First-principles data

Calculations on H$_{3}$PO$_{4}$ attack on a SiF$_{3}$-OSiH$_{3}$ cluster representing SiO$_{2}$ with Si–O bond rupture in aqueous medium (plus 6 explicit H2O, etchant conc. 1 M, proceeding associatively) with ωB97M-V/SMD//B3LYP-D4 (remark: this method missed its lab check) yield an electronic energy of the third intermediate relative to the separated reactants (adduct) of -61.5 kJ/mol, an electronic energy of the fourth transition state relative to the separated reactants (Si-O breaks) of -35.0 kJ/mol and an electronic energy of the product complex relative to the separated reactants of -44.9 kJ/mol. Calculations on a Zn atom (neighbours O at 1.98, 1.99 and 2.01 Å; H at 1.66 Å; nearest metal Zn at 2.69 Å; 1.66 Å from the defect) at an O vacancy holding two H (charge +2; as one H on metal and a hydroxyl; the missing O was bonded to 4 Zn; nearest metals Zn at 1.9 Å, Zn at 2.0 Å, Zn at 2.2 Å, Zn at 2.4 Å and Zn at 2.7 Å) in a-In-Zn-O (cation ratio In:Zn = 1:5) with LAK on r²SCAN geometries (remark: such values missed their lab check; a learned potential made the glass) yield a quadrupole coupling C_Q of ⁶⁷Zn of 11.4 MHz and a field-gradient asymmetry η of 0.57. Calculations on a surface O atom (bonded to 2 Hf, and to Si of the adsorbate; 0.1 Å above the adsorbate-free surface's top heavy atom) beside intact adsorbed Si2H6 on bare m-HfO$_{2}$(001) surface (adsorbed at a surface density of 0.95 × 10¹⁴ per cm²) with PBEsol ΔSCF on r²SCAN+rVV10 geometries (remark: its lab check passed, but had no case like this; the surface is metastable, as it has a lower form; at best metastable, as a reacted form is lower; a bond of the surface opens) yield a core-level O 1s binding energy (from the vacuum level of the adsorbate-free surface, calibrated to one measured line) of 536.70 eV and a core-level O 1s binding-energy shift (relative to the substrate's own line) of 0.52 eV. With DD-PBE0 on HSE06 geometries, we obtain for Sn on Ga's site next to interstitial H in zinc-blende GaAs (F-43m) (charge +1, spin 1/2, about C3v symmetry, nucleus: As with 4 Ga at 2.45 Å, 6.22 Å from the atom with the most spin, mean of 3 alike) (remark: this charge is never the stable one) a quadrupole coupling eQVzz/h of ⁷⁵As of 7.44 MHz and a net spin on the atom (in its Voronoi cell) of 0.020 electrons.